Simulation summary

According to DFT-PBEsol, tetragonal Sr2SnTiO6 (P4/mmm, No. 123) has an elastic modulus C44 of 95.24 GPa.

At the DFT (LDA) level, hexagonal boron nitride (P-6m2, No. 187) shows an elastic modulus C44 of 8.24 GPa.

At the SevenNet-l3i5 (machine-learned potential) level, tetragonal Fe2CoNi (I4/mmm, No. 139) shows an elastic modulus C44 of 152.0 GPa, a Poisson's ratio (Hill) of 0.329, a polycrystalline P-wave velocity of 5.729 km/s, an aggregate shear-wave velocity VS of 2.894 km/s and a θD^el of 435.6 K.

According to PET-OMat-S (machine-learned potential), trigonal In2GaSb3 (P3m1, No. 156) has an elastic modulus C44 of 16.51 GPa, a Poisson's ratio (Hill) of 0.285, a Vickers hardness HV from an empirical formula of 2.841 GPa, a polycrystalline P-wave velocity of 3.423 km/s, an aggregate shear-wave velocity VS of 1.876 km/s and a θD^el of 191.5 K.

At the MACE-MPA-0 (machine-learned potential) level, rhombohedral YBiAlGaO6 (R3, No. 146) shows an elastic modulus C44 of 64.91 GPa, a highest Gamma-point phonon wavenumber of the calculated cell of 666.1 cm⁻¹ and an excess enthalpy over a mechanical mixture of R3 Bi2AlGaO6 and R3 Y2AlGaO6 of 5.957 meV per atom.

At the MACE-MPA-0 (machine-learned potential) level, rhombohedral InGaNSb (R3m, No. 160) shows an elastic modulus C44 of 23.09 GPa.

At the DFT (r2SCAN) level, Pb2ZrTiO6 (P4/mmm) shows an elastic modulus C44 of 83.56 GPa, a Poisson's ratio (Hill) of 0.280, a polycrystalline P-wave velocity of 6.152 km/s, an aggregate shear-wave velocity VS of 3.404 km/s and a θD^el of 477.7 K.

At the Stillinger-Weber (force field) level, Cd3Zn2S3Se2 (R3m) shows an elastic modulus C44 of 35.23 GPa, a Poisson's ratio (Hill) of 0.257, a polycrystalline P-wave velocity of 4.862 km/s, an aggregate shear-wave velocity VS of 2.780 km/s and a θD^el of 318.7 K.

At the SevenNet-0 (machine-learned potential) level, tetragonal MoGeSi (I4mm, No. 107) shows an elastic modulus C44 of 49.32 GPa.

According to PET-OMat-S (machine-learned potential), rhombohedral Au4Ag (R-3m, No. 166) has an elastic modulus C44 of 9.53 GPa, a Poisson's ratio (Hill) of 0.458, a polycrystalline P-wave velocity of 2.882 km/s, an aggregate shear-wave velocity VS of 0.802 km/s and a θD^el of 104.1 K.

At the PET-OMAD-S (machine-learned potential) level, rhombohedral Au5CuSn6 (R-3, No. 148) shows an elastic modulus C44 of 26.94 GPa, a Poisson's ratio (Hill) of 0.365, a polycrystalline P-wave velocity of 3.250 km/s, an aggregate shear-wave velocity VS of 1.498 km/s and a θD^el of 179.8 K.

At the SevenNet-l3i5 (machine-learned potential) level, rhombohedral LiNbS3 (R-3, No. 148) shows an elastic modulus C44 of 11.33 GPa, a Poisson's ratio (Hill) of 0.313, a polycrystalline P-wave velocity of 4.170 km/s, an aggregate shear-wave velocity VS of 2.177 km/s and a θD^el of 266.3 K.

At the PET-OMat-S (machine-learned potential) level, trigonal In4B4N4As3P (P3m1, No. 156) shows an elastic modulus C44 of 47.87 GPa, a highest Gamma-point phonon wavenumber of the calculated cell of 906.8 cm⁻¹ and an excess enthalpy over a mechanical mixture of P3m1 InBNP and P3m1 InBNAs of -0.042 meV per atom.

According to DFT-PBE, delafossite silver indium oxide has an elastic modulus C44 of 12.34 GPa and a Poisson's ratio (Hill) of 0.369.

According to MACE-MPA-0 (machine-learned potential), YCd4SbS4 (P4/mmm) has an elastic modulus C44 of 12.84 GPa and a highest Gamma-point phonon wavenumber of the calculated cell of 273.9 cm⁻¹.

At the MACE-MPA-0 (machine-learned potential) level, tetragonal Ca2TiRuO6 (P4/mmm, No. 123) shows an elastic modulus C44 of 55.86 GPa.

According to DFT-PBE, cubic LiMgPdHg (F-43m, No. 216) has an elastic modulus C44 of 44.13 GPa and a Poisson's ratio (Hill) of 0.387.

According to DFT-PBEsol, tetragonal molybdenum(VI) oxide (P4/nmm, No. 129) (remark: doubtful) has an elastic modulus C44 of 46.43 GPa, a Poisson's ratio (Hill) of 0.245, a polycrystalline P-wave velocity of 7.413 km/s, an aggregate shear-wave velocity VS of 4.305 km/s and a θD^el of 589.5 K. As measured, MoO3 (Pnma) has a Debye temperature of 340 K (calorimetric, specific heat).

At the SevenNet-0 (machine-learned potential) level, rhombohedral Mg2GaAl3O8 (R-3m, No. 166) shows an elastic modulus C44 of 69.73 GPa and a highest Gamma-point phonon wavenumber of the calculated cell of 711.7 cm⁻¹.

According to MACE-MPA-0 (machine-learned potential), Mn2PtNi9 (P4/mmm) has an elastic modulus C44 of 123.1 GPa and a highest Gamma-point phonon wavenumber of the calculated cell of 253.9 cm⁻¹.

According to PET-MAD-S 1.6+D3(BJ) (machine-learned potential), rhombohedral ordered In0.5Ga0.5Se (R3m, No. 160) has an elastic modulus C44 of 10.36 GPa.

At the PET-MAD-S 1.6 (machine-learned potential) level, hexagonal Pt6GeGa2 (P-6, No. 174) shows an elastic modulus C44 of 57.12 GPa, a highest Gamma-point phonon wavenumber of the calculated cell of 249.3 cm⁻¹ and a Poisson's ratio (Hill) of 0.437.

At the PET-MAD-S 1.6 (machine-learned potential) level, AuCuSn2 (P-3m1) shows an elastic modulus C44 of 31.01 GPa.

According to PET-MAD-S 1.6 (machine-learned potential), tetragonal TiTaRu2 (P4/mmm, No. 123) has an elastic modulus C44 of 85.29 GPa.